DFT results

Formula; Case; Method; Remark; Result
a-SiO2 with a surface fluorine concentration of 4.1 at./nm²; etch step (*O)2SiF2 + HF(g) → (*O)SiF3 + *OH (HF breaking the Si-O back bond), attack on the 1.61 Å bond of the Si with pre-reaction bonds to F (1.56, 1.58 Å) and O (1.60, 1.61 Å), in a cell of 1.45 nm²; transition-state theory on RPBE//r2SCAN+rVV10; "r2SCAN+rVV10 missed its lab check on barriers; one patch of a glass that a learned potential made; one site of one small amorphous model; the surface is metastable, as it has a lower form"; "log₁₀ of the barrier-crossing rate (s⁻¹ per free site) from the gas phase at 25 °C and 1 Torr -15.6; log₁₀ of the barrier-crossing rate (s⁻¹ per free site) from the gas phase at 250 °C and 1 Torr -7.9; log₁₀ of the barrier-crossing rate (s⁻¹ per free site) from the gas phase at 600 °C and 1 Torr -3.8"
the gas-phase ion-pair formation e⁻ + AlMe3(PH3) → AlMe3⁻ + PH3⁺ + e⁻; -; PBE0-D3(BJ)//ωB97X-D3(BJ); not checked against measurements; thermochemical onset at 0 K 10.19 eV
an N dangling bond (backed by three Ga) near the interface of Si3N4 on the polar faces of GaN; 0.8 Å into the GaN from interface 2, the N face, (000-1), of GaN against Si3N4, total charge 0, reaction: N-H + H′2 → N-H′ + HH′; r2SCAN meta-GGA; "one path at one site in one model; more than one step, with one saddle converged; only H's modes are counted; not checked against measurements"; "ZPE correction to the forward barrier (H) -0.158 eV; zero-point energy of the transition state minus that of the reactant state, with deuterium -0.112 eV; ΔE_ZPE,rev (H) -0.158 eV; zero-point shift of the backward barrier, ²H -0.112 eV; ZPE correction to the reaction energy (H) 0.000 eV; zero-point energy correction to the reaction energy, with deuterium 0.000 eV"
Ru monovacancy on the Si termination of CsCl-type RuSi(210); without reconstruction, thermodynamically most stable termination; r2SCAN + transition-state theory with r2SCAN vibrations; "this method missed its lab check on pure metals' adatoms; this ideal face wouldn't be stable in equilibrium"; log10 of the defect diffusivity along [001] in cm²/s at 300 °C -10.0